Simulation summary

DFT-PBEsol predicts that tetragonal RuCuAl4 in No. 97 has a volume of 15 Å³ per atom.
DFT-PBEsol gives a substitutional platinum impurity at the cobalt site (PtCo) (next to 2 Co, 4 Fe and 6 Ni) in tetragonal Fe2Co3Ni3 in No. 115 (1 in 12) a lattice constant a of 3.523 Å, a c of 6.936 Å, an average distance from the dopant site to its 12 nearest neighbors of 2.529 Å and a relative variation of the volume per atom of 1.679 %.